When an O atom (bonded to 1 Ga and 2 Zn; 3.72 Å from the defect) at an O vacancy holding one H (charge -1; as H on metal; the missing O was bonded to 1 Ga and 3 Zn; nearest metals Zn at 1.7 Å, Ga at 1.7 Å, Zn at 1.8 Å, Zn at 2.1 Å and Zn at 3.7 Å) in amorphous gallium zinc oxide with an atomic Ga:Zn ratio of 1:1 is calculated with r²SCAN (remark: such values missed their lab check; a learned potential made the glass; it may ionize in a larger cell; metals trap two of the electrons), the quadrupole coupling C_Q of ¹⁷O is 6.05 MHz and the field-gradient asymmetry η is 0.50.
When the gas-phase dissociation LaH(iPr)2⁻ (rearranged) → La(iPr)2⁻ + H is calculated with ωB97M-V//ωB97X-D3(BJ) (remark: not checked against measurements), the dissociation energy at 0 K is 2.86 eV.
When the reactant complex of the gas-phase protolysis CuI + CH3CH(CH3)OH → Cu(CH3CH(CH3)O) + HI (singlet) is calculated with ωB97M-V//ωB97X-D3(BJ) (remark: not checked against measurements), the enthalpy at 298 K relative to the separated reactants is -117.2 kJ/mol.
We ran ωB97X-D3(BJ) on the gas-phase reaction MoCl5 + cyclo[OSiH2OSiH2OSiH2OSiH2] → Mo(OSiH2OSiH2OSiH2OSiH2Cl)Cl4 (second reactant: a molecular model of a siloxane ring of four Si; surface modeled: silica) (remark: the new group bends back onto the metal, which a surface may not allow) and found that its reaction entropy at 298 K and 1 bar is -202.8 J/(mol K) and its zero-point contribution to the reaction enthalpy is 5.7 kJ/mol.
We ran HSE06+D3(BJ)//r2SCAN+rVV10 on C/InAs(110) (single adatom, bare surface) (remark: not checked against measurements; the adatom is metastable, as it's lower once it enters or rearranges the surface) and found that its adsorption energy from the free atom (negative if bound) is -3.476 eV.
When the etch reaction ScF3(s) + 3 C2H6(g) → Sc(C2H5)3(g) + 3 HF(g) of ScF3 (bulk) in Pm-3m is calculated with rev-vdW-DF2//r2SCAN+rVV10 (remark: only r2SCAN+rVV10 has a lab check's verdict), the overall reaction energy per atom removed is 11.13 eV.
We ran r2SCAN+rVV10//rev-vdW-DF2 on Mo(PF3)6* → Mo(PF3)5* + PF3* on Mo(110) precovered with 3.4 I atoms/nm² (1.75 nm² cell) (remark: the same calculation in rev-vdW-DF2 missed its lab check on clean surfaces' barriers; the barrier may be too high, as the path starts above the reactants' lowest state; only an estimate, as no saddle converged) and found that its energy of the transition state relative to the gas-phase reactant is 1.14 eV.
We ran r2SCAN+rVV10 on a t-Hf0.5Zr0.5O2 (101) slab in vacuum (P42/nmc, 6 cation layers) (indexed on a 3.6 × 3.6 × 5.2 Å cell, Hf and Zr in alternate planes, with 2 H2O taken up on each face, doped with 2 La for Hf and 1 O vacancy per 45 Å² cell, dopants in the middle layers) (remark: not checked against measurements; the doped film is only metastable; sensitive to the arrangement of H; the k-mesh can miss a band edge) and found that its ionisation energy (face with the higher vacuum level before doping) is 6.85 eV, its ionisation energy (face with the lower vacuum level before doping) is 6.59 eV, its electron affinity (face with the higher vacuum level before doping) is 2.82 eV, its electron affinity (face with the lower vacuum level before doping) is 2.56 eV and its computed band gap (counting any surface states) is 4.0 eV.
We ran r²SCAN on Ru_i in amorphous Y2O3 (charge +2, mean over cells) (remark: not checked against measurements; a learned potential made the glass; may be too low, as a lower state was found; a lower path may be missing) and found that its barrier to migrate 10 Å from its lowest site is 3.58 eV.
We ran r2SCAN+rVV10//rev-vdW-DF2 on HCN adsorbate on Ni2Al3(10-11), Al-terminated (remark: the same calculation in rev-vdW-DF2 missed its lab check on binding energies) and found that its harmonic free energy of adsorption at 10 Pa (200 °C) is -1.40 eV, its harmonic free energy of adsorption at 10 Pa (300 °C) is -1.13 eV and its harmonic free energy of adsorption at 10 Pa (400 °C) is -0.87 eV.
When ZnF2 on Pt(111) is calculated with rev-vdW-DF2 (remark: this method missed its lab check), the adsorption energy (negative if bound) is -1.07 eV and the formation energy (against Zn(s), HF(g) and H2(g)) is -0.65 eV.
We ran HSE on Mo on Al's site near the interface of amorphous Al2O3 on amorphous InGaZnO4 (0.6 Å into the amorphous Al2O3 from interface 2, at a site bonded to 4 O) (remark: one site in one model; this method missed its lab check) and found that its isotropic Mo-95 hyperfine coupling of the atom with the most spin (charge state +1) is 88.2 MHz.
We ran HSE on Ge_Si-Ge_Si in beta-Si3N4 (charge -1, spin 1/2, about C1 symmetry, nucleus: Si with 4 N at 1.73 to 1.74 Å, 4.51 Å from the atom with the most spin) (remark: this charge is never the stable one; the isotropic part lacks core polarization) and found that its principal ²⁹Si hyperfine value (smallest in size) is -19.6 MHz, its principal ²⁹Si hyperfine value (middle in size) is -19.6 MHz and its principal ²⁹Si hyperfine value (largest in size) is -22.7 MHz.
We ran r2SCAN with half a core hole on an O atom (neighbours Ga at 1.90 Å (which has 4 O), Zn at 1.97 Å (4 O), In at 2.16 Å (5 O), In at 2.42 Å (5 O)) in amorphous InGaZnO4 of low density (4.75 g/cm³) (defect-free, quenched sample 5, 1 eV broadening, energy scale calibrated to ZnO's measured peak) (remark: not checked against measurements; a learned potential made the glass) and found that its peak cross-section of the O K-edge absorption (1st of 4 peaks) is 0.99 Mb, its peak cross-section of the O K-edge absorption (2nd of 4 peaks) is 1.00 Mb, its peak cross-section of the O K-edge absorption (3rd of 4 peaks) is 0.94 Mb and its peak cross-section of the O K-edge absorption (4th of 4 peaks) is 0.50 Mb.
When an O atom (bonded to 3 In and 1 Ga; 2.72 Å from the defect) at an O vacancy holding two H (charge +2; as one H on metal and a hydroxyl; the missing O was bonded to 3 Ga; nearest metals Ga at 1.9 Å, Ga at 2.0 Å, Ga at 2.4 Å, In at 3.3 Å and Ga at 3.3 Å) in amorphous indium gallium oxide with an atomic In:Ga ratio of 1:1 is calculated with r²SCAN (remark: such values missed their lab check; a learned potential made the glass), the quadrupole coupling C_Q of ¹⁷O is -1.66 MHz and the field-gradient asymmetry η is 0.24.
We ran GGA-PBEsol on the band of the bend of GeH bonded to three Ge (8 modes per cell) at the reacting site after the step S-H* + HfCl4 → S-HfCl3* + HCl on Ge(100)-(2×1), with one SH and one H on each dimer, and every SH on the same side of the row (1.3 nm² cell) (remark: not checked against measurements; the product may have lower forms) and found that its infrared intensity (per cell, field normal to the surface) is 1.1 km/mol.